Formula	Symmetry	Case	Method	Remark	Result
the gas-phase dissociation EtSH⁺ → CH3CH2S⁺ (rearranged) + H	-	parent molecule: ethanethiol	ωB97M-V//ωB97X-D3(BJ)	not checked against measurements	0 K dissociation energy 1.63 eV
the gas-phase reaction WOBr → WO + Br	-	-	rev-vdW-DF2//PBE0-D3(BJ)	not checked against measurements; spin-orbit coupling is treated only roughly; a ground state's spin is unsure	ΔH_r(T = 298 K) 373.5 kJ/mol
clean silicon(001)-2×1 with its top two layers of germanium	-	reaction SiH2Cl2(g) → SiH2Cl* + Cl* (dissociative adsorption; the two halves go to facing atoms of two dimer rows) at whichever two nearby dimer atoms give the lowest path (bare Ge and bare Ge), 2.36 nm² simulation cell	r2SCAN+rVV10	not checked against measurements	reactant adsorption energy (negative if bound) -0.46 eV; energy of reaction, from isolated reactants to product -1.12 eV
WAlB (tungsten aluminum boride)	#63	crystal structure from r2SCAN, cell edges c, a, b in order of increasing length	r2SCAN+SOC + Boltzmann transport with a constant mean free path	the same calculation in r2SCAN missed its lab check; so anisotropic that a polycrystal's value can lie far from the mean	apparent carrier concentration from the magnitude of the mean Hall coefficient at 295 K 0.533 ×10²² cm⁻³; Hall mobility per nm of mean free path at 295 K 4.56 cm²/Vs